Calculated properties

When Fe₅Co₆Ga (space group Immm) is calculated with r2SCAN, the mean Bader atomic volume of iron is 10.8 Å³, the mean Bader atomic volume of cobalt is 11.9 Å³ and the mean Bader atomic volume of gallium is 12.1 Å³.